Calculated properties

Within r²SCAN, AgAu4Zn3 [I4/mmm] is found to have an absorptive part of the interband relative permittivity at 3 eV of 6.6 and an absorptive part of the interband relative permittivity at 5 eV of 4.0.
the W-Mo-Pt compound WMoPt$_3$ [C2/m, no. 12] was studied in r²SCAN, where its absorptive part of the interband relative permittivity at 0.5 eV equals 105, its absorptive part of the interband relative permittivity at 0.75 eV equals 83, its absorptive part of the interband relative permittivity at 1 eV equals 64, its absorptive part of the interband relative permittivity at 1.25 eV equals 53, its absorptive part of the interband relative permittivity at 1.5 eV equals 45 and its absorptive part of the interband relative permittivity at 2 eV equals 35.
the Y-Hf-Al compound Y$_2$HfAl$_9$ [P4/mmm, no. 123] was studied in r²SCAN, where its absorptive part of the interband relative permittivity at 3 eV equals 22 and its absorptive part of the interband relative permittivity at 5 eV equals 9.8.
the Pd-Cu-Al compound Pd$_6$CuAl$_5$ [Immm, no. 71] was studied in r²SCAN, where its absorptive part of the interband relative permittivity at 3 eV equals 4.2 and its absorptive part of the interband relative permittivity at 5 eV equals 5.2.
GeTaSe$_4$ [C2/m, no. 12] was studied in r²SCAN+rVV10, where its absorptive part of the interband relative permittivity at 0.5 eV equals 17, its absorptive part of the interband relative permittivity at 0.75 eV equals 8.4, its absorptive part of the interband relative permittivity at 1 eV equals 13, its absorptive part of the interband relative permittivity at 1.25 eV equals 20, its absorptive part of the interband relative permittivity at 1.5 eV equals 13 and its absorptive part of the interband relative permittivity at 2 eV equals 8.9.
the Sr-Pt-In-Ga compound Sr$_2$Pt$_4$InGa$_3$ [P$\bar{4}$m2, no. 115] was studied in r²SCAN, where its absorptive part of the interband relative permittivity at 3 eV equals 7.2 and its absorptive part of the interband relative permittivity at 5 eV equals 4.9.
Within r²SCAN, Y$_2$TaC$_2$ (yttrium tantalum carbide) [C2/c, no. 15] is found to have an absorptive part of the interband relative permittivity at 0.5 eV of 28, an absorptive part of the interband relative permittivity at 0.75 eV of 30, an absorptive part of the interband relative permittivity at 1 eV of 24, an absorptive part of the interband relative permittivity at 1.25 eV of 17, an absorptive part of the interband relative permittivity at 1.5 eV of 13 and an absorptive part of the interband relative permittivity at 2 eV of 8.7.
the Y-Rh-Au compound Y$_2$RhAu [Amm2, no. 38] was studied in r²SCAN, where its absorptive part of the interband relative permittivity at 3 eV equals 12 and its absorptive part of the interband relative permittivity at 5 eV equals 5.3.
Within r²SCAN, LaRh$_2$B$_2$ (lanthanum rhodium boride) [I4/mmm, no. 139] is found to have an absorptive part of the interband relative permittivity at 0.5 eV of 12, an absorptive part of the interband relative permittivity at 0.75 eV of 12, an absorptive part of the interband relative permittivity at 1 eV of 18, an absorptive part of the interband relative permittivity at 1.25 eV of 20, an absorptive part of the interband relative permittivity at 1.5 eV of 19 and an absorptive part of the interband relative permittivity at 2 eV of 15.
CaPt$_5$As (calcium platinum arsenide) [R$\bar{3}$, no. 148] was studied in r²SCAN, where its absorptive part of the interband relative permittivity at 0.5 eV equals 86, its absorptive part of the interband relative permittivity at 0.75 eV equals 53, its absorptive part of the interband relative permittivity at 1 eV equals 50, its absorptive part of the interband relative permittivity at 1.25 eV equals 40, its absorptive part of the interband relative permittivity at 1.5 eV equals 31 and its absorptive part of the interband relative permittivity at 2 eV equals 25.
Within r²SCAN, the Hf-Ga compound HfGa [Cmcm, no. 63] is found to have an absorptive part of the interband relative permittivity at 3 eV of 12 and an absorptive part of the interband relative permittivity at 5 eV of 9.7.
Within r²SCAN, the Y-Au-Ga compound YAu$_6$Ga [C2/m, no. 12] is found to have an absorptive part of the interband relative permittivity at 3 eV of 8.7 and an absorptive part of the interband relative permittivity at 5 eV of 6.2.